Calculated properties

## V_O + 2 F near the a-La$_{2}$O$_{3}$/a-HfO$_{2}$ interface, distance from interface 1 into the amorphous HfO$_{2}$: 0.5 Å
DFT (r2SCAN) results
remark: one site in one model; shallow levels aren't counted; includes a wider rearrangement of the stack; its depth differs with its charge
stable charge state q at E$_{F}$ = E$_{V}$ (amorphous La$_{2}$O$_{3}$): 3 e
stable charge state with the Fermi level at the conduction band minimum of a-La$_{2}$O$_{3}$: 0.00 e